{"compound": "FeGeSi30", "space_group": "No. 1", "system": "(10-1) surface plane, ISPIN = 1", "method": "DFT (r2SCAN)", "remark": "perhaps lowered by a distortion", "surface energy [J/m2]": 1.43}
{"compound": "Hf2TaMn3", "space_group": "No. 123", "system": "ISPIN = 1", "method": "DFT (r2SCAN)", "theoretical band gap [eV]": 0.00}